First-principles data

Calculations on Mn on the Cd site in ordered Hg0.25Cd0.75Te (space group P-4m2) (2f site at (0.5, 0.5, 0.25), at the chemical potential limit giving the lowest defect formation energy) with r2SCAN+rVV10 with HSE06 band edges yield a defect formation enthalpy with the Fermi energy at midgap of 0.04 eV. Calculations on the 197Au Mössbauer spectrum of KUAu2Sb2 (space group P-3m1) with r2SCAN+rVV10 yield a Mössbauer quadrupole splitting of gold of 3.44 mm/s, a principal component of the electric field gradient at the gold site of 32.4 ×10²¹ V/m² and an asymmetry parameter of the electric field gradient at Au of 0.00. Calculations on Ba2GaNbO6 (space group Fm-3m) with r²SCAN yield a polaron-renormalized electron effective mass of 6.9 m0. With r2SCAN with HSE06 band edges, we obtain for Cr on the Ni site in La2MgNiO6 (space group R-3) (at the defect's most favorable μ limit) a defect formation enthalpy with the Fermi energy at midgap of -0.09 eV. With r²SCAN, we obtain for NbCrGaC (space group P-3m1) an AFM ordering temperature (TN) of 675 K, a mean-field transition temperature TMF of 1010 K, a TCW of -117 K, a magnon band width of 363 meV and a speed of the fastest magnons of 49 km s⁻¹. Calculations on the 197Au Mössbauer spectrum of DyAu2Si2 (space group I4/mmm) with r²SCAN yield a Mössbauer quadrupole splitting of gold of -1.28 mm/s, a principal component of the electric field gradient at the gold site of -12.1 ×10²¹ V/m² and an asymmetry parameter of the electric field gradient at Au of 0.00. With r2SCAN+rVV10, we obtain for Y4ZnPTe2 (space group P2/m) an atomic volume of 26.4 Å³/atom. With HSE, we obtain for Nb on the Hf site in Tl2HfSe3 (space group P21/m) a (+/0) donor level above the valence band of 0.11 eV, a donor ionization energy (+/0) of 0.91 eV, an acceptor ionization energy (0/−) of 0.65 eV and a (0/−) acceptor level below the conduction band of 0.38 eV. With r²SCAN, we obtain for SrCoN3 (space group C2/m) (temperature: 300 K) a median velocity of the phonons responsible for heat conduction of 2.3 km s⁻¹ and a median phonon lifetime (heat-carrying modes) of 6.1 ps. With r²SCAN, we obtain for the 193Ir Mössbauer spectrum of Cr4Rh3Ir2 (space group C2/m) a Mössbauer quadrupole splitting of iridium of 1.00 mm/s, a principal component of the electric field gradient at the iridium site of 6.44 ×10²¹ V/m² and an asymmetry parameter of the electric field gradient at Ir of 0.26. With r²SCAN, we obtain for Ba2SrAg (space group P4mm) a resistivity–mean free path product along the worst axis of 117 ×10⁻¹⁶ Ω m² and a spin polarisation of the current of 3 %. With r2SCAN with HSE06 band edges, we obtain for Ag on the Hf site in m-HfO2 (at the defect's most favorable μ limit) a defect formation enthalpy with the Fermi energy at midgap of 1.89 eV. Calculations on TiVP2 (space group P-3m1) with r²SCAN yield a TCW of -367 K. With r2SCAN+rVV10 shifted to the HSE06 gap, we obtain for Sr4PaN4 (space group C2/m) a calculated absorption onset relative to the band gap of 0.05 eV, a photon energy hν at the 10 per micron onset of direct absorption of 1.47 eV, a direct contribution to the absorption coefficient at 589 nm of 7.9 per μm and an ideal solar conversion efficiency of a 0.5 micron thick PV cell without phonon-assisted absorption of 30.2 %. Calculations on V12As7 (space group P-6) with r2SCAN + SOC yield a MAE per unit volume of 0.081 MJ/m³ and an E_MAE of 0.012 meV per magnetic atom. Calculations on TiCoZn (space group Cmcm) with r2SCAN + SOC yield a titanium orbital moment m_orb for S ∥ a of 0.009 μ_B, a cobalt orbital moment m_orb for S ∥ a of 0.034 μ_B, a μ_orb of Ti (spins ∥ b) of -0.001 μ_B and a μ_orb of Co (spins ∥ b) of 0.036 μ_B. Calculations on O on the N site in c-Hf3N4 (equilibrated with the crystal's decomposition phases) with r2SCAN with HSE06 band edges (remark: further charges may be stable) yield a defect formation enthalpy with the Fermi energy at midgap of 0.96 eV. Calculations on the 193Ir Mössbauer spectrum of TaRhIrPd (space group Pmmm) with r²SCAN yield a Mössbauer quadrupole splitting of iridium of 1.37 mm/s, a principal component of the electric field gradient at the iridium site of 8.00 ×10²¹ V/m² and an asymmetry parameter of the electric field gradient at Ir of 0.84. Calculations on the O self-interstitial in BaTi5O11 (space group P21/c) with r2SCAN with HSE06 band edges (remark: further charges may be stable) yield a (3+/2+) triple donor level above the valence band of 1.37 eV, a (3+/2+) triple donor level below the conduction band of 2.92 eV, a (2+/0) transition level above the valence band of 1.38 eV and a (2+/0) transition level below the conduction band of 2.91 eV. With r2SCAN + SOC, we obtain for CaCrO3 (space group C2/c) a MAE per unit volume of 0.25 MJ/m³ and an E_MAE of 0.083 meV per magnetic atom. With r2SCAN + SOC, we obtain for CaCo9Si4 (space group I4/mcm) a MAE per unit volume of 0.55 MJ/m³, an E_MAE of 0.064 meV per magnetic atom, an anisotropy field of 2.2 T, a magnetic hardness parameter κ of 1.30 and a BH_max limit of 80 kJ/m³. Calculations on SrAu2ZnAl (space group I-4m2) with r²SCAN yield an absolute value of eQV_zz/h at the gold nucleus of 124 MHz and a highest NQR transition frequency for Au of 63.3 MHz. Calculations on C12H6N2S4 (space group P21/c) with r2SCAN+rVV10 shifted to the HSE06 gap yield an ideal solar conversion efficiency of a 0.5 micron thick PV cell without phonon-assisted absorption of 11.1 %. With r2SCAN + SOC, we obtain for Fe3Co2 (space group P4/mmm) a MAE per unit volume of 0.14 MJ/m³, an E_MAE of 0.0097 meV per magnetic atom, an anisotropy field of 0.14 T, a magnetic hardness parameter κ of 0.17 and a BH_max limit of 255 kJ/m³. As measured, Fe0.6Co0.4 (alloy) has a magnetic anisotropy constant of 0.0045 MJ/m³ (293 K, K1; composition in %). Calculations on Y2RuAuAl4 (space group Amm2) with r²SCAN yield an absolute value of eQV_zz/h at the gold nucleus of 263 MHz and a highest NQR transition frequency for Au of 132 MHz. Calculations on the 197Au Mössbauer spectrum of Pd3Au4Bi (space group I4/mmm) with r²SCAN yield a Mössbauer quadrupole splitting of gold of -0.58 mm/s, a principal component of the electric field gradient at the gold site of -5.11 ×10²¹ V/m² and an asymmetry parameter of the electric field gradient at Au of 0.67. With r2SCAN with HSE06 band edges, we obtain for Cu on the Nb site in CuNbO3 (space group C2/m) (4h site at (0, 0.2, 0.5), under the most favorable growth conditions for the defect) a defect formation enthalpy with the Fermi energy at midgap of 1.18 eV. With r2SCAN with HSE06 band edges, we obtain for the O self-interstitial in Na4PbO4 (space group P-1) (at the defect's most favorable μ limit) a defect formation energy ΔHD,q (q = +2, EF = EV) of 0.64 eV and a defect formation energy ΔHD,q (q = +1, EF = EV) of 0.46 eV. Calculations on HfAu2Zn3 (space group P6/mmm) with r²SCAN yield a principal component of the electric field gradient at the hafnium site of 22.5 ×10²¹ V/m², an absolute value of eQV_zz/h at the hafnium nucleus of 1835 MHz, a highest NQR transition frequency for Hf of 393 MHz, a principal component of the electric field gradient at the gold site of -9.64 ×10²¹ V/m² and an asymmetry parameter of the electric field gradient at Au of 0.00. With r2SCAN + SOC, we obtain for Ca4SbAsO (space group I4mm) an undoped Seebeck coefficient at 600 K in the density-of-states scattering model of -696 μV K⁻¹. With r²SCAN, we obtain for Sr4Pt2Cu (space group R-3m) a principal component of the electric field gradient at the platinum site of -1.87 ×10²¹ V/m² and an asymmetry parameter of the electric field gradient at Pt of 0.00. With r2SCAN with HSE06 band edges, we obtain for Pb on Zr's site in Pb5Zr4TiO15 (space group Cm) (site 2a at 0.45 0 0.11, in the growth that favours it most) a defect formation enthalpy with the Fermi energy at midgap of 0.76 eV.